Computed values

HSE06 gives NiCu2Si (Fmmm) a density of states N(E) averaged over approximately E_F ± 0.4 eV of 0.247 states/eV per atom. PBEsol predicts that a (101)-oriented tetragonal Al3CoRu2 surface (P4/mmm) (d_slab = 8.4 Å) has an E_vac − E_F of 4.16 eV. HSE06 predicts that Sn substituting for Ti (site 2 of 4) in ZrTiN2 (P4mm) (12.5% Sn) has a density of states N(E) averaged over approximately E_F ± 0.4 eV of 0.336 states/eV per atom. HSE06 gives a (100)-oriented tetragonal Al3Co4Ta surface (I4/mmm) (d_slab = 8.2 Å) a net magnetic moment μ of 0.51 μB/atom. HSE03 gives tetragonal LuNbSi (P4/nmm) a computed band gap E_g of 0.00 eV. PBEsol gives the (11-20) surface of SrHOI (P63mc) (8.4 Å film) an IP of 5.77 eV. TASK gives a 2D sheet of orthorhombic As2Si (Pbam) (1 layer thick) a computed band gap E_g of 2.15 eV. HSE06 gives perovskite H3LiNi a density of states N(E) averaged over approximately E_F ± 0.4 eV of 0.130 states/eV per atom. PBEsol+U gives Hf_Sr in cubic O3SrTi (1 out of 8) (remark: doubtful: the moment doesn't fit the electron count, so bands are partly filled on this k-mesh) a total magnetic moment per cell of 0.683 μ_B and a maximum site-projected spin moment of 0.115 μ_B. vdW-DF3-opt1 predicts that a (001)-oriented monoclinic As3TaW surface (C2/m) (d_slab = 8.0 Å) has a density of states N(E) averaged over approximately E_F ± 0.2 eV of 0.547 states/eV per atom. LDA gives P_N (site 2 of 3) in monoclinic CHf4N5Zr2 (C2/m) (1 out of 15) a density of states N(E) averaged over approximately E_F ± 0.4 eV of 0.290 states/eV per atom. HSE06+D3(BJ) predicts that a neutral S vacancy (site 2 of 3) in Hf2S3Se (P21/m) (24-atom cell) (remark: doubtful: a hybrid seldom loses a moment, so this one has probably kept a false state from its start) has a computed largest spacing between adjacent energy levels near the Fermi level of 1.171 eV, a computed highest occupied to lowest unoccupied eigenvalue gap of 0.000 eV, a total magnetic moment per cell of 0.000 μ_B and a maximum site-projected spin moment of 0.048 μ_B. PBEsol gives a (010)-oriented monoclinic ordered Zr0.5Ti0.5Si0.5Ge0.5 surface (Pm) (d_slab = 12.9 Å) a density of states N(E) averaged over approximately E_F ± 0.2 eV of 0.489 states/eV per atom. r²SCAN predicts that a (10-10)-oriented trigonal In2NTi6 surface (P-3m1) (d_slab = 10.2 Å) has a density of states N(E) averaged over approximately E_F ± 0.2 eV of 1.306 states/eV per atom. HISS predicts that a 2D sheet of orthorhombic Pd2S3 (Pmmn) (number of layers: 2) (remark: doubtful: this k-mesh is coarse for a metal) has an IP of 6.21 eV. HSE06 gives a (100)-oriented orthorhombic C2NbSi surface (Pmn2_1) (d_slab = 6.3 Å) a computed band gap E_g of 0.39 eV. vdW-DF-cx predicts that Pt_Ni (site 2 of 2) in kagome-staircase Ni3O8V2 (1 out of 6) (remark: doubtful: it includes the strain energy of another functional's geometry) has a ΔE_sub of 2.71 eV. HSE06 gives a (110)-oriented slab of Mg2MnS6Sc2 (~10 Å thick, indexed on the ordered crystal's axes, outermost S replaced by Se) a computed band gap E_g of 2.27 eV. HSE06 predicts that B_C (site 2 of 7) in monoclinic C7GeSi6Sn2 (Cm) (1 out of 14) (remark: doubtful: the cell isn't fully relaxed) has a density of states N(E) averaged over approximately E_F ± 0.4 eV of 0.017 states/eV per atom. r²SCAN predicts that neutral H_i in monoclinic Cs2F7Pa (C2/c) (calculated in a cell of 40 atoms) (remark: doubtful: differences from other cells or methods may come from unequal k-meshes, smearings or other settings) has a maximum site-projected spin moment of 0.382 μ_B. PBEsol predicts that neutral V_Te (site 7 of 10) in triclinic ordered Mg0.1Cd0.1Zn0.8Te (P1) (40-atom cell, μ_i = μ_i(pure element)) has a defect formation enthalpy ΔH_f of 3.03 eV. mTASK predicts that neutral V_Pd in orthorhombic PdRb2SSe (Imm2) (calculated in a cell of 35 atoms) (remark: doubtful: the run may have ended in a false, metastable or unconverged electronic or spin state) has a total magnetic moment per cell of 2 μ_B. HSE06 gives a (11-20)-oriented rhombohedral BaF6Ni surface (R-3m) (d_slab = 3.7 Å) an IP of 10.22 eV. HSE06 predicts that neutral Ge_Ta in monoclinic Ge3Ta4V (C2/c) (32-atom cell, μ_i = μ_i(pure element)) (remark: doubtful: it includes the strain energy of another functional's geometry) has a defect formation enthalpy ΔH_f of 2.18 eV.